compound  system  theory  remark  result
Ga segregated at the Σ9 (221)[1-10] symmetric tilt grain boundary in bcc Mo  one solute atom per 0.89 nm²  r2SCAN  only its sign was checked against measurements  Rice-Wang strengthening energy per solute atom (positive = strengthening, negative = embrittling), solute in its most stable site on either fracture surface -0.64 eV; work of separation with solute minus that without, per area (solute at the most stable site of either fracture surface) -0.11 J/m2
hcp Ru Σ13 (31-40)[0001] symmetric tilt grain boundary containing Zr  one solute atom per 0.83 nm²  r2SCAN  only its sign was checked against measurements; the host has moments that may be an artifact  Rice-Wang strengthening energy per solute atom (positive = strengthening, negative = embrittling), solute in its most stable site on either fracture surface -0.09 eV; work of separation with solute minus that without, per area (solute at the most stable site of either fracture surface) -0.02 J/m2
Cl substituting for Si at the coincidence interface of B20 CoSi(001) with TiN(001)  one solute atom per 0.77 nm², matched at 4:9 surface cells, rotated by 0°, TiN strained by -2.4% and -2.4%  PBEsol  the same calculation in r2SCAN missed its lab check; an idealized interface, with no sites tried inside the TiN; the interface was relaxed in a higher electronic state  Rice-Wang embrittlement energy per solute atom, signed negative for embrittlers and positive for cohesion enhancers, solute ending up on the CoSi fracture surface -1.69 eV
Bi at the Σ13 (320)[001] symmetric tilt grain boundary in fcc Cu  one solute atom per 0.69 nm²  r2SCAN  only its sign was checked against measurements  Rice-Wang strengthening energy per solute atom (positive = strengthening, negative = embrittling), solute in its most stable site on either fracture surface -1.82 eV; work of separation with solute minus that without, per area (solute at the most stable site of either fracture surface) -0.42 J/m2